DFT results

compound	symmetry	case	functional	remark	result
Al3Ni2	P-3m1, #164	Cd diffusing by the vacancy mechanism, Cd_Ni + V_Ni start, lowest-energy pair with Cd on the Al site, rich limits from the elemental phases or spontaneous vacancy formation, competing phases ignored	PBEsol on r²SCAN geometries	the same calculation in r2SCAN missed its lab check; an upper bound; diffusion in real samples may be far faster	activation energy for diffusion including vacancy formation in the nickel-rich limit 4.28 eV; activation energy for diffusion including vacancy formation in the aluminum-rich limit 2.72 eV
tantalum mononitride	P-62m, #189	Al solute, rich limits from the elemental reference phases or the onset of spontaneous vacancy formation, neglecting secondary compound phases	PBEsol on r²SCAN geometries	not checked against measurements; may not be converged with the cell's size; this route is in doubt	activation energy for interstitial diffusion at equilibrium under Ta-rich conditions, referenced to the most stable site 8.37 eV; activation energy for interstitial diffusion at equilibrium under N-rich conditions, referenced to the most stable site 11.06 eV
polar orthorhombic (Pca21) Hf0.5Zr0.5O2 with Ga on 3.12% of the cation sites and F on 1.56% of the anion sites	-	cell and ions relaxed to zero stress, single Zr16Hf15GaO63F SQS cell	HSE06	not checked against measurements	cell length a 5.263 Å; b-axis lattice parameter 5.041 Å; unit-cell parameter c 5.070 Å
polar orthorhombic (Pca21) ZrO2 with Ga on 6.25% of the cation sites and compensating vacancies on 1.56% of the O sites	-	clamped to the polar phase's (111) plane at -1% biaxial strain, in its own lowest orientation, one quasi-random Zr30Ga2O63 cell	HSE06 on r²SCAN+rVV10 geometries	not checked against measurements; the polar phase is strongly distorted; the best-oriented polar phase is strongly distorted	energy above the polar Pca2_1 film 0.0 meV per formula unit
atomic N adsorbed on bare zinc-blende ZnS(110)	-	adsorbate surface density 0.82 × 10¹⁸ m⁻²	HSE06-D3//r²SCAN+rVV10	the same calculation in r2SCAN+rVV10 missed its lab check; a bond of the surface opens	E_ads (negative for stable adsorption) -2.08 eV; E_ads (vs. ½ N2) 2.82 eV
C diffusion along the coincidence interface of Ru(0001) with N-terminated wurtzite AlN(000-1)	-	near-coincidence 4:3 cell, rotated through 30°, AlN layer under 0.5% and 0.5% in-plane strain	r2SCAN	this method missed its lab check; an idealized interface	energy difference between substitutional C and the most stable state of C there 0.75 eV; relative stability of the C interstitial (energy above the lowest-energy C state there) 0.00 eV
CF4 on clean monoclinic HfO2(001)	-	molecular adsorbate, areal density 0.95 nm⁻²	rev-vdW-DF2//r²SCAN+rVV10	not checked against measurements; the surface is metastable, as it has a lower form	E_ads (negative for stable adsorption) -0.21 eV
Pca2₁ HfO2 with 6.25% Gd on cation sites, compensated by vacancies on 1.56% of O sites	-	in-plane lattice fixed to the polar phase's (001) plane at +2% biaxial strain, most stable orientation of this phase, one Hf30Gd2O63 special quasirandom structure	LDA	not checked against measurements	shortest pseudocubic lattice parameter 4.933 Å; b_pc (a_pc ≤ b_pc ≤ c_pc) 5.095 Å; max(a_pc, b_pc, c_pc) 5.303 Å
scandium trialuminide	Pm-3m, #221	W randomly substituted for Al, concentration 4% on the aluminum sublattice, 2.9 per 100 sites overall	r²SCAN on PBEsol geometries	-	electronic density of states at the Fermi energy, N(E_F) 0.34 states/(eV atom)
HZO	Pc, #7	W–O defect pair (W_Hf–O_i), polar orthorhombic phase, Hf and Zr in alternate (001) planes, charge -2, spin 1, about C1 symmetry, nucleus: Hf with 7 O at 2.05 to 2.24 Å, 3.5 Å from the atom with the most spin	HSE06	hardly checked against measurements for such a metal; the isotropic part lacks core polarization	¹⁷⁷Hf Fermi contact hyperfine interaction 10.6 MHz; dipolar ¹⁷⁷Hf hyperfine coupling constant T (A∥ = a_iso + 2T) 0.41 MHz
HfO2 (polar orthorhombic, No. 29) doped with Y and V on 9.38% and 9.38% of the cation sites respectively	-	no applied stress, one quasirandom Hf26Y3V3O64 supercell, single-domain homogeneous reversal, Pbcm-mediated, O crossing from one side of the cation planes to the other	r²SCAN+rVV10	-	mean anion travel with respect to the cation sublattice 0.830 Å; effective anion charge averaged over the switching path -2.03 e
α-Al2O3	R-3c	interstitial N, net spin 1 μB at charge +2 and 2 μB at charge +1	r2SCAN	the same atoms are lower as another defect; a lower electronic state was found; from an extrapolated curve; such values missed their lab check	E_rel (q = +2, from the q = +1 geometry) 1.89 eV; electron–phonon coupling strength (Huang–Rhys factor) in charge state +2, from the geometry of charge state +1 21